Pb5GeSi2 (space group Cm)
functional: revPBE+D3(BJ)
N(E) within ~0.2 eV of E_F: 0.166 states/eV per atom

zirconium diphosphide (space group #191)
functional: DFT (PBEsol)
N(E) within ~0.2 eV of E_F: 0.592 states/eV per atom
Fermi-surface average of v_F: 6.912 10⁵ m/s

Sr2HfRuO6 (space group P4/mmm), +3% biaxial strain in the (110) plane
functional: DFT (PBE)
N(E) within ~0.2 eV of E_F: 0.236 states/eV per atom
spin polarization near E_F: -79.89 %
maximum spin magnetic moment on a single atom: 1.413 Bohr magnetons
avg. in-plane stress (+ = tension): 9.450 GPa

LaCa (space group P4/mmm)
functional: r2SCAN meta-GGA
N(E) within ~0.2 eV of E_F: 1.506 states/eV per atom
Fermi-surface average of v_F: 3.064 10⁵ m/s

CoPtCu (space group #156), at the lattice parameters of CoNiCu
functional: DFT (PBE)
N(E) within ~0.2 eV of E_F: 0.739 states/eV per atom
spin polarization near E_F: -58.57 %
maximum spin magnetic moment on a single atom: 1.556 Bohr magnetons

WNbCN (space group #6)
functional: r2SCAN+rVV10
N(E) within ~0.2 eV of E_F: 0.474 states/eV per atom

LaAl2 (space group P6/mmm)
functional: DFT (PBEsol)
N(E) within ~0.2 eV of E_F: 0.555 states/eV per atom
Fermi-surface average of v_F: 4.579 10⁵ m/s

RhIrO₄ (space group #65)
functional: DFT (PBE)
N(E) within ~0.2 eV of E_F: 0.547 states/eV per atom